Computed values

Compound; System; Method; Remark; Initial-state Hf 4f core-level binding energy shift relative to the pristine crystal for an atom 2.6 Å from the defect center [eV]; Initial-state Hf 4f core-level binding energy shift relative to the pristine crystal for an atom 2.7 Å from the defect center [eV]
baddeleyite-type HfO2; Nb–O defect pair (Nb(Hf)–O(i)), charge state -1; r²SCAN; "such values missed their lab check, which had only other elements; the frozen core may make Hf's shifts 10 to 20% too large"; -0.20; 0.15